Compound & Space group & Functional & Result & lab value \\
\hline
AgNa$_5$Te$_3$ & I-4m2, #119 & r2SCAN+rVV10 & density 3.76 g/cm³; energy above competing phases 40 meV/atom; cohesive energy 2.73 eV/atom & - \\
rhombohedral AlBiO$_3$ & R3c, #161 & r2SCAN meta-GGA & density 8.47 g/cm³; energy above competing phases 53 meV/atom; cohesive energy 5.14 eV/atom & density 8.201 g/cm³ (perovskite, from unit-cell volume) \\
AgMgAlCl6 & P312 & r2SCAN+rVV10 & density 3.04 g/cm³; energy above competing phases 27 meV/atom; cohesive energy 3.52 eV/atom & - \\
NiCa$_2$O$_4$ & Pbam, #55 & r2SCAN+U & density 4.16 g/cm³; energy above competing phases 98 meV/atom & - \\
SnTl$_2$P$_2$S$_6$ & P-3, #147 & rev-vdW-DF2 & density 4.82 g/cm³ & - \\
B2 MgTl & Pm-3m & r2SCAN meta-GGA & density 7.95 g/cm³; energy above competing phases 11 meV/atom; cohesive energy 1.93 eV/atom; states at Fermi level 0.34 per eV per atom & - \\
CeHf2O6 & Pca21 & r2SCAN meta-GGA & density 9.14 g/cm³; cohesive energy 7.46 eV/atom & - \\
MnNi$_2$Li$_2$O$_5$ & C2/m, #12 & r2SCAN+U & density 5.09 g/cm³; energy above competing phases 32 meV/atom & - \\
La2NiN & Cmcm & r2SCAN meta-GGA & density 7.11 g/cm³; energy above competing phases 6 meV/atom; cohesive energy 5.21 eV/atom; states at Fermi level 0.50 per eV per atom & - \\
AgGaSiS4 & I-4 & r2SCAN meta-GGA & density 3.68 g/cm³; energy above competing phases 6 meV/atom; cohesive energy 3.85 eV/atom & - \\
UCu$_2$O$_2$Cl$_4$ & I4/m, #87 & r2SCAN+D4 & density 4.44 g/cm³; energy above competing phases 135 meV/atom & - \\
TiTcSi4 & P4/mmm & r2SCAN meta-GGA & density 5.39 g/cm³; energy above competing phases 84 meV/atom; cohesive energy 5.39 eV/atom; states at Fermi level 0.24 per eV per atom & - \\